Computed values

r2SCAN+rVV10 predicts that AgCsI2 in No. 122 has a mean atomic volume of 40.9 Å³/atom.